Simulation summary

With OFR2, we obtain for Hf4MoPd in P4/mmm an electronic DOS in a window of about ±0.2 eV centered on the Fermi energy of 1.286 states/eV per atom.

Calculations on Sr4Te3 in R-3m with r²SCAN+SOC (remark: doubtful: it includes the strain energy of another functional's geometry) yield a ΔHf of -1.69 eV/atom.

Calculations on BaNiSn2(11-20) surface in R-3m (6.5 Å thin film) with DFT-HSE06 (remark: doubtful: it includes the strain energy of another functional's geometry) yield a surface energy of 0.68 J/m2.

With DFT-HSE06, we obtain for a neutral H interstitial in AgTl2AsSe4 in P1 (32-atom cell) a theoretical widest DOS gap near the Fermi level EF of 0.932 eV and a theoretical ε(lowest unoccupied) − ε(highest occupied) of 0.000 eV.

Calculations on the (110) surface of GeTe2 in I-42d (10.3 Å film) with DFT-PBEsol yield a surface energy of 0.37 J/m2.

With DFT-HSE06, we obtain for the (001) surface of YRu4Sn6 in I-42m (9.8 Å film) a vacuum work function of 4.78 eV.

Calculations on a neutral In-on-Ru antisite in RuIn2 in P4/mmm (24-atom cell) with DFT-PBEsol yield an electronic DOS in a window of about ±0.4 eV centered on the Fermi energy of 0.443 states/eV per atom.

With PET-OMAD-S (machine-learned potential), we obtain for BaMg6Au4 in P-6m2 a shear modulus (VRH average) of 23.77 GPa, a VRH Young's modulus of 62.93 GPa, an elastic modulus C11 of 87.41 GPa, an elastic modulus C12 of 44.38 GPa, an elastic modulus C13 of 47.50 GPa and an elastic modulus C33 of 82.93 GPa.

With r²SCAN+SOC, we obtain for PdPtSi in Pm an electronic DOS in a window of about ±0.4 eV centered on the Fermi energy of 0.208 states/eV per atom.

Calculations on Ga5Mn2(100) surface in P4/mbm (8.7 Å thin film) with DFT-r2SCAN yield a vacuum work function of 4.16 eV.

With PET-OMAD-S (machine-learned potential), we obtain for SrMgLaIn in F-43m a longitudinal wave velocity of the polycrystalline aggregate of 3.420 km/s, a vt (polycrystal) of 1.858 km/s and a Debye temperature (elastic) of 196.6 K.

Calculations on neutral oxygen at an interstitial site (O_i) in In3Na in Pm-3m (supercell size: 32 atoms) with DFT-r2SCAN yield an electronic DOS in a window of about ±0.4 eV centered on the Fermi energy of 0.370 states/eV per atom.

With DFT-r2SCAN, we obtain for indium replacing aluminum (In_Al) (site 1 of 6) in Al6Cu3Ru in P3m1 (substitution level 1/18) a substitution energy E_sub of 0.67 eV.

With DFT-HSE06, we obtain for tellurium replacing sulfur (Te_S) in zinc-blende ZnS in F-43m (substitution level 1/16) (remark: doubtful: it includes the strain energy of another functional's geometry) a substitution energy E_sub of 1.09 eV.

With DFT-PBEsol, we obtain for a neutral Tl-on-Ta antisite in KTl2TaSe4 in I-42m (32-atom cell) a theoretical widest DOS gap near the Fermi level EF of 1.447 eV and a theoretical ε(lowest unoccupied) − ε(highest occupied) of 0.000 eV.

With DFT-HSE06, we obtain for bismuth replacing tin (Bi_Sn) (next to 1 Ge and 3 Sn) in Ge4Si3Sn5 in Cm (substitution level 1/15) (remark: doubtful: it includes the strain energy of another functional's geometry) a substitution energy E_sub of 0.71 eV.